Formula & Symmetry & Theory & Result & measured \\
\hline
CuVBr$_{4}$ & P2/c & r2SCAN+U+rVV10 & density 4.70 g/cm³ & - \\
ZrMnFe & Imma & r2SCAN & density 7.29 g/cm³; E$_{hull}$ (compound itself excluded from the hull) 53 meV per atom; E$_{coh}$ 4.66 eV per atom; electronic DOS g(E$_{F}$) 0.76 per eV per atom & - \\
TiTaTe$_{4}$ & P$\bar{3}$m1 & r2SCAN+rVV10 & density 7.49 g/cm³; E$_{hull}$ (compound itself excluded from the hull) 19 meV per atom; E$_{coh}$ 4.49 eV per atom; electronic DOS g(E$_{F}$) 0.60 per eV per atom & - \\
ErIrPtSi$_{2}$ & P4/nmm & PBE & density 12.03 g/cm³; electronic DOS g(E$_{F}$) 0.30 per eV per atom & - \\
La$_{2}$O$_{3}$Te & Cc & r2SCAN+rVV10 & density 6.48 g/cm³; E$_{coh}$ 6.34 eV per atom & - \\
Zr5TiO2 & Pmm2 & r2SCAN & density 6.53 g/cm³; E$_{hull}$ (compound itself excluded from the hull) 23 meV per atom; E$_{coh}$ 6.36 eV per atom; electronic DOS g(E$_{F}$) 0.47 per eV per atom & - \\
Li$_{2}$PbO$_{3}$ & Immm & r2SCAN & density 7.02 g/cm³; E$_{coh}$ 3.99 eV per atom & - \\
Hg2Au7I11 & C2 & PBE & density 2.40 g/cm³; E$_{hull}$ (compound itself excluded from the hull) 17 meV per atom; E$_{coh}$ 1.93 eV per atom & - \\
InNbS$_{2}$ & P$\bar{6}$m2 & r2SCAN+rVV10 & density 5.72 g/cm³; E$_{hull}$ (compound itself excluded from the hull) 41 meV per atom; E$_{coh}$ 4.91 eV per atom; electronic DOS g(E$_{F}$) 0.47 per eV per atom & - \\
MoReC & P6$_{3}$mc & PBE & density 13.53 g/cm³; E$_{hull}$ (compound itself excluded from the hull) 105 meV per atom; E$_{coh}$ 7.32 eV per atom; electronic DOS g(E$_{F}$) 0.80 per eV per atom & - \\
Hg$_{6}$Si$_{3}$Se$_{11}$ & P1 & r2SCAN & density 6.41 g/cm³; E$_{hull}$ (compound itself excluded from the hull) 43 meV per atom; E$_{coh}$ 2.55 eV per atom & - \\
CsCuHfS$_{3}$ & Cmcm & r2SCAN & density 5.48 g/cm³; E$_{hull}$ (compound itself excluded from the hull) -87 meV per atom; E$_{coh}$ 4.79 eV per atom & - \\
Cs2PtSb2 & Cmcm & HSEsol & density 5.84 g/cm³ & - \\
KCr5S8 & C2/m & r2SCAN & density 3.55 g/cm³; E$_{hull}$ (compound itself excluded from the hull) -14 meV per atom; E$_{coh}$ 4.14 eV per atom & - \\
ScNiGa$_{2}$ & Cmcm & PBE & density 6.42 g/cm³; E$_{hull}$ (compound itself excluded from the hull) -46 meV per atom; E$_{coh}$ 4.18 eV per atom; electronic DOS g(E$_{F}$) 0.41 per eV per atom & - \\
LiSc$_{6}$Mg & P$\bar{6}$m2 & PBE & density 2.62 g/cm³; E$_{hull}$ (compound itself excluded from the hull) 116 meV per atom; E$_{coh}$ 3.38 eV per atom; electronic DOS g(E$_{F}$) 1.37 per eV per atom & - \\
Na$_{2}$ZnS$_{2}$ & Ibam & PBEsol & density 2.82 g/cm³ & - \\
Li2NbH7 & P21/m & r2SCAN & density 2.31 g/cm³; E$_{hull}$ (compound itself excluded from the hull) 28 meV per atom; E$_{coh}$ 2.87 eV per atom & - \\
RbGaSiO$_{4}$ & P6$_{3}$ & PBE & density 3.65 g/cm³; E$_{hull}$ (compound itself excluded from the hull) -61 meV per atom; E$_{coh}$ 5.24 eV per atom & - \\
Ca$_{2}$AlVO$_{6}$ & R$\bar{3}$ & r2SCAN+U & density 4.11 g/cm³; E$_{hull}$ (compound itself excluded from the hull) 47 meV per atom & - \\
beta-MgPd$_{3}$ & - & r2SCAN & density 9.39 g/cm³; E$_{hull}$ (compound itself excluded from the hull) 8 meV per atom; E$_{coh}$ 3.97 eV per atom; electronic DOS g(E$_{F}$) 0.91 per eV per atom & - \\
KScSnS4 & P21/m & PBE & density 2.91 g/cm³; E$_{hull}$ (compound itself excluded from the hull) -21 meV per atom; E$_{coh}$ 4.12 eV per atom & - \\
NaBF$_{4}$ & I$\bar{4}$2m & r2SCAN & density 2.64 g/cm³; E$_{coh}$ 4.97 eV per atom & NaBF4 (phase not stated): density 2.47 g/cm³ (298 K, orthorhombic crystals) \\
Tl$_{3}$FeCl$_{5}$ & I4/mcm & PBE & density 5.15 g/cm³; E$_{hull}$ (compound itself excluded from the hull) 20 meV per atom; E$_{coh}$ 2.96 eV per atom & - \\
K$_{3}$P$_{2}$Cl$_{9}$ & P321 & PBE & density 1.76 g/cm³; E$_{hull}$ (compound itself excluded from the hull) 60 meV per atom; E$_{coh}$ 2.83 eV per atom & - \\
SmMoO$_{4}$ & C2/c & r2SCAN+U & density 6.92 g/cm³ & - \\
GdCuAs2 & I4/mmm & r2SCAN & density 8.08 g/cm³; E$_{hull}$ (compound itself excluded from the hull) 15 meV per atom; E$_{coh}$ 4.32 eV per atom; electronic DOS g(E$_{F}$) 0.20 per eV per atom & - \\
EuBeO$_{2}$ & Cmce & PBE & density 6.90 g/cm³; E$_{hull}$ (compound itself excluded from the hull) 87 meV per atom; E$_{coh}$ 5.65 eV per atom & - \\
Ti$_{2}$Ni$_{9}$Si & R$\bar{3}$m & r2SCAN & density 8.16 g/cm³; E$_{hull}$ (compound itself excluded from the hull) 51 meV per atom; E$_{coh}$ 5.06 eV per atom; electronic DOS g(E$_{F}$) 0.29 per eV per atom & - \\
MgSnF$_{6}$ & Fm$\bar{3}$m & LDA & density 3.61 g/cm³ & - \\
Hf3Ni20B6 & Fm-3m & r2SCAN & density 9.97 g/cm³; E$_{hull}$ (compound itself excluded from the hull) -18 meV per atom; E$_{coh}$ 5.59 eV per atom; electronic DOS g(E$_{F}$) 0.65 per eV per atom & - \\
Ni$_{3}$SnSiP & Cmc2$_{1}$ & PBEsol & density 7.25 g/cm³; electronic DOS g(E$_{F}$) 0.29 per eV per atom & - \\